Simulation summary

## tetragonal LaNbSiO (P4/nmm)
r²SCAN results
net moment: 0.0 μB per atom

## cubic CsTlTe (F-43m)
PBE results
net moment: 0.0 μB per atom

## hexagonal CaThTe2 (P63/mmc)
HSEsol results
net moment: 0.0 μB per atom

## tetragonal Ca2AuSb (I41/amd)
r2SCAN+rVV10 results
net moment: 0.0 μB per atom

## tetragonal Mo6ReMn (I4/mmm)
r²SCAN results
net moment: 0.3 μB per atom

## NiNbF6 (P-1)
r2SCAN+U results
net moment: 0.0 μB per atom

## LiMnIO6 (R-3)
r²SCAN results
net moment: 0.0 μB per atom

## orthorhombic CrB3O6 (Ibam)
PBE results
net moment: 0.0 μB per atom

## rhombohedral Ag2ReBr6 (R-3)
r2SCAN+rVV10 results
net moment: 0.0 μB per atom

## PaUO5 (Ima2)
r2SCAN+rVV10 results
remark: the magnetic order is undecided
net moment: 0.1 μB per atom

## CaLa3CuBi4 (R3m)
PBE results
net moment: 0.0 μB per atom

## CsFeSbAs (I4/mmm)
r2SCAN+rVV10 results
net moment: 0.0 μB per atom

## Tl2Ba4Cu2O9 (Pmmm)
r²SCAN results
net moment: 0.0 μB per atom

## monoclinic Na2Cu2TiS4 (Cm)
PBE results
net moment: 0.0 μB per atom

## hexagonal GdGa2 (P6/mmm)
PBE results
net moment: 0.0 μB per atom

## CeSi3 (Pm-3m)
r²SCAN results
net moment: 0.0 μB per atom

## HfTa4C5 (I4/m)
r²SCAN results
net moment: 0.0 μB per atom

## perovskite potassium copper fluoride (I4/mcm)
HSE06+D3 results
net moment: 0.0 μB per atom

## monoclinic MnVF5 (C2/c)
r2SCAN+U results
net moment: 0.0 μB per atom

## orthorhombic YNiPt2 (Cmcm)
r²SCAN results
net moment: 0.0 μB per atom

## cubic MgHfFe4 (F-43m)
r²SCAN results
net moment: 1.4 μB per atom

## tetragonal strontium sulfate (I41/amd)
PBE results
net moment: 0.0 μB per atom

## tetragonal LaCuAl3 (I4mm)
r²SCAN results
net moment: 0.0 μB per atom

## cubic LuTl3 (Pm-3m)
PBE results
net moment: 0.0 μB per atom

## monoclinic Cs2CrI4 (P21/c)
r2SCAN+rVV10 results
net moment: 0.0 μB per atom

## orthorhombic potassium tetrafluorocuprate(II) (Cmce)
r2SCAN+rVV10 results
remark: the magnetic order is undecided
net moment: 0.1 μB per atom

## monoclinic Ag3Zr2F14 (C2/m)
PBE results
net moment: 0.0 μB per atom

## hexagonal HoNbBS (P63mc)
PBE results
remark: 4f moments left out
net moment: 0.0 μB per atom

## Ta4Nb2As3 (Amm2)
PBE results
net moment: 0.0 μB per atom

## rhombohedral LiZr2Cu4 (R-3m)
r²SCAN results
net moment: 0.0 μB per atom

## GeSb3AsTe4 (P3m1)
r2SCAN+D4 results
net moment: 0.0 μB per atom

## tetragonal Fe2H (P-4m2)
r²SCAN results
net moment: 1.7 μB per atom